DFT results

SOGGA run on In2Au2La (space group I4/mmm, no. 139), (100) surface, 6.5 Å thick film finished: workfunction = 3.83 eV
PBEsol run on Rh3Zr2Hf, slab cut parallel to the (001) plane, slab thickness of about 15 Å, indexed in the ordered cell, Rh atoms nearest the surface replaced with Co finished: workfunction = 3.78 eV